{"compound": "clean Ru(0001)", "system": "band of the skeletal bend at Ru bonded to C and 9 Ru (mixed with the skeletal bend at CH2 bonded to C and three Ru; antisymmetric Ru-C stretch of CH2 bonded to C and three Ru; one mode per cell) at the reacting site before the step Et* → CH2=CH2* + H* (earlier: Et is adsorbed alone), cell area 1.0 nm²", "method": "r2SCAN+rVV10", "remark": "not checked against measurements", "IR intensity per cell with the field normal to the surface [km/mol]": 0.0}